DFT results

| Formula | Space group | Case | Functional | Remark | Result | experimental value |
|---|---|---|---|---|---|---|
| RhIrO4 | #65 | - | HSE06 | - | maximum magnitude of the atomic-sphere moment μ(Ir) 0.57 μ_B; maximum magnitude of the atomic-sphere moment μ(O) 0.17 μ_B | - |
| LiCu2BP2O8(OH)2 | #19 | - | r²SCAN+U | - | energy above the ground-state hull 0.0 meV/atom; mass per unit volume 3.33 g cm⁻³ | LiCu2BP2O8(OH)2 (monoclinic): density 3.528 g/cm³ (single crystal, X-ray density) |
| BiSn5Te4 | #139 | - | r²SCAN+rVV10 | metallic, and in good metals electrons carry most of the heat | B/G 1.78; v_l 3.47 km/s; shear wave velocity 1.97 km/s; mean acoustic wave velocity 2.19 km/s; T_Debye 207 K; glass limit of κ_lat 0.41 W m⁻¹ K⁻¹ | - |
| La5Ir2Pt2 | #64 | 193Ir nuclear gamma resonance (NGR) spectrum | r2SCAN | - | Ir Mössbauer isomer shift with respect to iridium metal 2.40 mm/s | - |
| Sr4Cu3Ag | #25 | - | r2SCAN | - | average QTAIM charge of Sr 1.23 e; average QTAIM charge of Cu -1.19 e; average QTAIM charge of Ag -1.35 e | - |
| Ti3Rh2Au3 | P-62m | - | r2SCAN | - | ε_2 at 3 eV excluding the intraband (Drude) term 17; ε_2 at 5 eV excluding the intraband (Drude) term 9.4 | - |
| Rb3Zr2P5S18 | #9 | - | r²SCAN+rVV10 | - | calculated energy band gap 2.2 eV | - |
| PbBiMnO6 | #163 | - | r2SCAN | - | average QTAIM charge of Pb 1.82 e; average QTAIM charge of Bi 2.57 e; average QTAIM charge of Mn 1.98 e; average QTAIM charge of O -1.06 e | - |
| BaSn2Bi | #63 | - | r²SCAN+rVV10 | - | bulk modulus B 34 GPa | - |
| Sr4Pd5PtP6 | #71 | - | r2SCAN | - | lightness (L*) 67; colour parameter a* 4; b* -1; C* 4 | - |
| YRuPd2B | #123 | - | r2SCAN | - | unscreened Drude plasma frequency ħω_p 2.36 eV; lowest of the three principal unscreened plasma energies 2.21 eV; energy of the lowest plasmon mode 13.16 eV; solar absorptance α_s (opaque) 46 %; T_lum (film thickness 10 nm) 18 %; hyperbolic window width 0.00 eV | - |
| BaMn2V2O8 | #142 | - | r²SCAN+U | - | n(Ba 5p) per atom summed over filled states 5.9; centroid of the occupied Ba 5p PDOS (E_VBM = 0) -11.58 eV; n(Mn 3d) per atom summed over filled states 5.1; centroid of the occupied Mn 3d PDOS (E_VBM = 0) -2.41 eV; n(V 3d) per atom summed over filled states 2.9; centroid of the occupied V 3d PDOS (E_VBM = 0) -4.29 eV | - |
| C16H16BClFeO3 | #2 | - | HSE06 | - | calculated energy band gap 5.0 eV | - |
| HfPdAl | #190 | - | r2SCAN | - | 400–700 nm absorption cross section per volume of a sphere in water in the small-particle limit 14 μm²/μm³; 700–1350 nm absorption cross section per volume of a sphere in water in the small-particle limit 3.8 μm²/μm³ | - |
| C7H10O6 | #4 | - | r²SCAN+rVV10 | - | n(C 2p) per atom summed over filled states 2.5; centroid of the occupied C 2p PDOS (E_VBM = 0) -4.96 eV; n(H 1s) per atom summed over filled states 0.6; centroid of the occupied H 1s PDOS (E_VBM = 0) -4.90 eV; n(O 2p) per atom summed over filled states 4.6; centroid of the occupied O 2p PDOS (E_VBM = 0) -3.46 eV | - |
| Ce6CO5 | C2/m | - | HSE06 | - | maximum magnitude of the atomic-sphere moment μ(Ce) 0.93 μ_B | - |